Computed values

| Compound | Symmetry | Functional | Remark | Result |
|---|---|---|---|---|
| TiSiC2 | P-4m2 | SCAN+rVV10 | - | reciprocal of the direction-averaged inverse hole effective mass 1.234 m₀ |
| RbTlPb2Cl6 | R3 | WC | - | reciprocal of the direction-averaged inverse hole effective mass 0.437 m₀ |
| ordered Ga0.8Al0.2P | I-4 | mTASK | - | reciprocal of the direction-averaged inverse hole effective mass 0.271 m₀ |
| Ca2MgAsClI2 | Pm | BEEF-vdW | doubtful | reciprocal of the direction-averaged inverse hole effective mass 1.236 m₀ |
| ordered Mg0.4Cd0.6Se0.4S0.6 | Cm | WC | - | reciprocal of the direction-averaged inverse hole effective mass 0.388 m₀ |
| YAlF6 | Fm-3m | DFT (PBEsol) | doubtful | reciprocal of the direction-averaged inverse hole effective mass 3.778 m₀ |
| InGa3AlAs5 | R3m | r2SCAN meta-GGA | - | reciprocal of the direction-averaged inverse hole effective mass 0.153 m₀ |
| KSnGaF6 | P312 | mBEEF | - | reciprocal of the direction-averaged inverse hole effective mass 1.205 m₀ |
| Al6P3As2Sb | P3m1 | DFT-LDA | - | reciprocal of the direction-averaged inverse hole effective mass 0.278 m₀ |
| NaZnP | P6_3/mmc | DFT (PBEsol) | - | reciprocal of the direction-averaged inverse hole effective mass 0.202 m₀; isotropic shear modulus μ (Hill approximation) 30.03 GPa; polycrystalline Young's modulus (Hill) 73.61 GPa; single-crystal elastic constant C11 152.8 GPa; single-crystal elastic constant C12 51.36 GPa |
| ordered Mg2Si0.5Ge0.5O4 | P3m1 | r²SCAN+D3(BJ) | - | reciprocal of the direction-averaged inverse hole effective mass 3.901 m₀; frequency of the highest optical mode at Γ in the computed cell 961.7 cm⁻¹; mixing energy relative to Mg2SiO4 and Mg2GeO4 in the P-3m1 structure 1.265 meV/atom |
| KTlS | P2_1/m | r²SCAN+rVV10+SOC | - | reciprocal of the direction-averaged inverse hole effective mass 0.855 m₀ |
| BaIn2Se4 | I422 | rev-vdW-DF2 | - | reciprocal of the direction-averaged inverse hole effective mass 0.920 m₀ |
| Cs2PoBr5Cl | I4mm | DFT (PBEsol) | doubtful | reciprocal of the direction-averaged inverse hole effective mass 1.595 m₀ |
| silver zinc phosphate | I-4 | r2SCAN meta-GGA | doubtful | reciprocal of the direction-averaged inverse hole effective mass 4.244 m₀ |
| In2C3N6 | C2/m | HLE17 | doubtful | reciprocal of the direction-averaged inverse hole effective mass 3.030 m₀ |
| CsRbKIrBr6 | F-43m | MS-PBEl | - | reciprocal of the direction-averaged inverse hole effective mass 3.132 m₀ |
| K2PdS2 | Cmc2_1 | MS-B86bl | doubtful | reciprocal of the direction-averaged inverse hole effective mass 1.600 m₀ |
| RbLiO | P4/nmm | DFT-LDA | doubtful: it relaxed to a cell whose proportions differ from the given one's by over 8% | reciprocal of the direction-averaged inverse hole effective mass 1.338 m₀ |
| NaLaSeS | C2/m | r2SCAN meta-GGA | - | reciprocal of the direction-averaged inverse hole effective mass 0.861 m₀; frequency of the highest optical mode at Γ in the computed cell 230.0 cm⁻¹; mixing energy relative to NaLaSe2 and NaLaS2 in the R-3m structure 5.726 meV/atom |
| ordered MgAl0.5In1.5Se4 | R-3m | r²SCAN+D3(BJ) | - | reciprocal of the direction-averaged inverse hole effective mass 0.608 m₀ |
| MgGa2SeS2Te | P1 | DFT (PBEsol) | - | reciprocal of the direction-averaged inverse hole effective mass 0.376 m₀; isotropic shear modulus μ (Hill approximation) 19.12 GPa; polycrystalline Young's modulus (Hill) 48.94 GPa; frequency of the highest optical mode at Γ in the computed cell 335.6 cm⁻¹; mixing energy relative to MgGa2Se3Te and MgGa2S3Te in the P1 structure 0.725 meV/atom; polycrystalline Poisson's ratio ν (Hill average) 0.280 |
| NaYIn2Br6 | R3 | r2SCAN meta-GGA | doubtful | reciprocal of the direction-averaged inverse hole effective mass 2.854 m₀ |
| ordered AlAs0.6Sb0.4 | R3m | MS0 | - | reciprocal of the direction-averaged inverse hole effective mass 0.268 m₀ |
| BaMg2H6 | P4/mmm | LAK | - | reciprocal of the direction-averaged inverse hole effective mass 0.727 m₀ |
| Rb2TeBr4 | I4/mmm | r2SCAN meta-GGA | doubtful | reciprocal of the direction-averaged inverse hole effective mass 6.467 m₀ |
| ordered Na0.5Rb0.5LaTe2 | P2/m | DFT (PBEsol) | - | reciprocal of the direction-averaged inverse hole effective mass 0.458 m₀; isotropic shear modulus μ (Hill approximation) 14.52 GPa; polycrystalline Young's modulus (Hill) 36.94 GPa; polycrystalline Poisson's ratio ν (Hill average) 0.272; longitudinal acoustic velocity (polycrystalline average) 3.039 km/s |
| MgZn5S2Te4 | P3m1 | r2SCAN meta-GGA | - | reciprocal of the direction-averaged inverse hole effective mass 0.341 m₀ |
| ordered Zn0.25Mg0.75Se0.25Te0.75 | Pmm2 | r²SCAN+rVV10 | - | reciprocal of the direction-averaged inverse hole effective mass 0.698 m₀ |
| YTlTeS | C2/m | DFT-LDA | - | reciprocal of the direction-averaged inverse hole effective mass 0.406 m₀ |
| ordered Zn0.5Cd0.5SiP1.5As0.5 | P1 | r2SCAN meta-GGA | - | reciprocal of the direction-averaged inverse hole effective mass 0.296 m₀; frequency of the highest optical mode at Γ in the computed cell 480.3 cm⁻¹; mixing energy relative to Zn2Si2P3As and Cd2Si2P3As in the C2 structure 13.15 meV/atom |
| HfSn3S3Se5 | P3m1 | r²SCAN-L | - | reciprocal of the direction-averaged inverse hole effective mass 0.651 m₀ |